(101) face of alpha-cristobalite (SiO2) bearing 4.9 NH2 groups per square nanometer, surface N atom (bonded to 2 H and Si, and to Hf of the adsorbate; 0.1 Å below the adsorbate-free surface's top heavy atom; one of 2 alike) beside the adsorbed product of the step N-H* + HfCl4 → N-HfCl3* + HCl, coverage 0.61 per nm²
functional: PBEsol ΔSCF on r2SCAN+rVV10 geometries
remark: its lab check passed, but had no case like this; one of several forms of this termination; the surface is metastable, as it has a lower form; the product may have lower forms
core-level N 1s binding energy (from the vacuum level of the adsorbate-free surface, calibrated to one measured line): 403.19 eV

NH2/NH-terminated a-Si3N4 (4.3 NH2 nm⁻², 4.3 NH nm⁻²), surface N atom (bonded to 3 Si; 3.7 Å below the adsorbate-free surface's top heavy atom) beside intact adsorbed Mo(NMe2)4, coverage 0.86 per nm²
functional: r2SCAN ΔSCF on r2SCAN+rVV10 geometries
remark: its lab check passed, but had no case like this; one small patch, and a learned potential made the glass; the surface is metastable, as it has a lower form; partly dissociated, with a bond stretched by over 18%; a bond of the surface opens
core-level N 1s binding energy (from the vacuum level of the adsorbate-free surface, calibrated to one measured line): 401.24 eV
core-level N 1s binding-energy shift (relative to the substrate's own line): 0.22 eV
initial-state part of the N 1s shift (relative to the substrate's own line): 0.48 eV
final-state (screening) part of the N 1s shift (relative to the substrate's own line): -0.26 eV